Simulation summary

| compound | space group | method | result |
|---|---|---|---|
| orthorhombic Zr$_5$Co$_2$Au$_2$ | Cmce, no. 64 | DFT (r2SCAN) | mean atomic volume 19.1 A^3/atom |
| orthorhombic La$_2$Pd$_5$Zn$_5$ | Pmmm, no. 47 | DFT (r2SCAN) | unscreened Drude ħω_p 4.58 eV; minimum principal-axis bare plasma energy ħω_p,min 3.61 eV; energy of the lowest plasmon mode 11.11 eV; −ε′/ε″ (633 nm) 0.59; solar energy absorption of an opaque layer 35 %; visible transmittance T$_{vis}$ at a film thickness of 10 nm 40 % |
| TlBa2LaO5 | Cmc21 | DFT (r2SCAN) | m$_h$* (∥ a) 1.9 mₑ; hole eff. mass (c direction) 3.9 mₑ; m*$_h$,b 26 mₑ |
| tetragonal Ba$_2$Pt$_3$AuIn$_4$ | P$\bar{4}$m2, no. 115 | DFT (r2SCAN) | DOS at the Fermi level 0.49 per eV per atom |
| orthorhombic CsHoZnSe$_3$ | Cmcm, no. 63 | r2SCAN+rVV10 | m$_e$* along a 0.25 mₑ; c-axis electron effective mass 1.3 mₑ; electron mass parallel to the b-axis 2.2 mₑ |
| tetragonal Ca$_2$MgAg$_3$Ga$_4$ | P$\bar{4}$m2, no. 115 | DFT (r2SCAN) | silver 4d occupation number per atom 9.7; mean energy of the filled silver 4d states measured from the Fermi level -5.34 eV; gallium 4s occupation number per atom 1.5; mean energy of the filled gallium 4s states measured from the Fermi level -6.19 eV; gallium 4p occupation number per atom 2.7; mean energy of the filled gallium 4p states measured from the Fermi level -2.36 eV |
| tetragonal Ni$_5$GeSi | P4/mmm, no. 123 | DFT (r2SCAN) | distance between the nearest nickel and silicon atoms 2.26 Å; distance between the nearest nickel and germanium atoms 2.49 Å; nearest-neighbour Ni–Ni distance 2.49 Å |
| hexagonal Y$_3$Mg$_3$PdGe$_2$ | P$\bar{6}$2m, no. 189 | DFT (r2SCAN) | unscreened Drude ħω_p 2.40 eV; minimum principal-axis bare plasma energy ħω_p,min 1.68 eV; energy of the lowest plasmon mode 14.08 eV; solar energy absorption of an opaque layer 49 %; visible transmittance T$_{vis}$ at a film thickness of 10 nm 24 %; bandwidth of hyperbolic dispersion 0.00 eV |
| rhombohedral Rh$_3$Ga$_2$Al$_2$ | R$\bar{3}$m, no. 166 | DFT (r2SCAN) | unscreened Drude ħω_p 5.35 eV; minimum principal-axis bare plasma energy ħω_p,min 4.53 eV; energy of the lowest plasmon mode 19.41 eV; −ε′/ε″ (633 nm) 0.17; solar energy absorption of an opaque layer 40 %; visible transmittance T$_{vis}$ at a film thickness of 10 nm 28 % |
| orthorhombic C$_4$H$_8$ClLiO$_2$ | P2$_1$2$_1$2$_1$, no. 19 | hybrid DFT (HSE06) | calculated E$_{gap}$ 7.08 eV |
| SrCu2Au10 | Fmmm | DFT (r2SCAN) | ε$_2$ at 0.5 eV excluding the intraband (Drude) term 108; ε$_2$ at 0.75 eV excluding the intraband (Drude) term 59; ε$_2$ at 1 eV excluding the intraband (Drude) term 46; ε$_2$ at 1.25 eV excluding the intraband (Drude) term 29; ε$_2$ at 1.5 eV excluding the intraband (Drude) term 18; ε$_2$ at 2 eV excluding the intraband (Drude) term 9.5 |
| orthorhombic Mg$_2$Ag$_7$Sn$_2$Sb | Cmmm, no. 65 | DFT (r2SCAN) | unscreened plasma frequency 5.52 eV; square root of the mean-square Fermi velocity 8.82 ×10⁵ m/s; figure of merit ρ$_{0λ}$ 15.2 ×10⁻¹⁶ Ω m²; lowest plasma frequency ω$_p$ 4.41 eV; maximum Drude plasma frequency 6.35 eV; electrical resistivity times electron mean free path (ρ·λ) for transport along the best axis 11.7 ×10⁻¹⁶ Ω m² |